{"compound": "intermetallic ZrVPt6", "space_group": "#123", "system": "neutral missing vanadium atom, 32-atom simulation cell, with respect to the elemental phases", "method": "r²SCAN+D3(BJ)", "E_f [eV]": 2.2}
{"compound": "intermetallic Ir2Rh", "space_group": "#123", "method": "HLE17", "DOS near EF (about ±0.4 eV) [states/eV per atom]": 1.268}
{"compound": "dicopper trioxide", "space_group": "#43", "method": "PBEsol", "mean atomic volume [Å³/atom]": 10}
{"compound": "KMnF3", "system": "(100) film, about 9 Å thick, with Cl for the outermost F", "method": "HSE12", "magnetization M [μ_B/atom]": 1.0}
{"compound": "Ga2Al2BAs5", "space_group": "#160", "system": "(11-20) facet, 7.8 Å thick", "method": "r²SCAN+rVV10", "surface energy [J/m²]": 0.8}
{"compound": "Sn2AsTe", "space_group": "#164", "system": "neutral missing Sn atom (next to 6 As), 36-atom simulation cell, with respect to the elemental phases", "method": "optB88-vdW", "remark": "doubtful: it includes the strain energy of another functional's geometry", "E_f [eV]": 1.0}
{"compound": "Y7Pd2S2", "space_group": "Imm2", "system": "(010) surface, 22.3 Å film", "method": "r2SCAN", "theoretical electronic band gap [eV]": 0.0}
{"compound": "Co5Pd", "space_group": "P4/mmm", "system": "(110) surface, 3.6 Å film", "method": "PBEsol+DMFT", "largest paramagnetic-state d-shell local moment at long times [μB]": 1.429, "highest instantaneous on-site magnetic moment of the d electrons [μB]": 1.820, "quasiparticle mass renormalization": 4.185}